First-principles data

Within PBE+D3, Ge5 Si1 Sn2 (Ama2) is found to have a total-energy difference E − E(ordered I-4) of 20.71 meV/atom.
As2 Ga4 N1 P1 (Fmm2) was studied in PET-OMAD-S+D3(BJ) (machine-learned potential), where its total-energy difference E − E(ordered I-4) equals 25.49 meV/atom.